Computed values

Compound; Symmetry; System; Method; Remark; Atomic displacement along the outward surface normal from the bulk-truncated position [Å]; in-plane displacement from the bulk position [Å]; Bader effective charge Q [e]; Shortest sulfur-cadmium distance [Å]
(111) CdS surface; F-43m; outermost S atom on the S-terminated side of a relaxed Cd/S-terminated slab, 20.4 Å thick, 1×1 surface cell, interlayer spacing 2.54 Å at the cut; r²SCAN; may depend on the slab's thickness; -0.04; 2.40; -0.76; 2.514